Calculated properties

According to rev-vdW-DF2, the band of the bend of OH bonded to Si (mixed with the motion of the slab's own bonds; Si-O stretch of OH bonded to Si; the lower in wavenumber of 2 such; 2 modes per cell) at the reacting site before the step O-HfCl3* + O → O-HfOCl2* + Cl (earlier: HfCl4 binds at O-H and loses Cl as HCl) on hydroxylated α-cristobalite SiO2(101) (single silanols, 4.9 OH/nm²) (cell covering 1.6 square nanometres) (remark: such values missed their lab check in r2SCAN+rVV10; less sure, as it couples to atoms that were held) has a harmonic freq. (intensity-weighted avg.) of 844 cm⁻¹.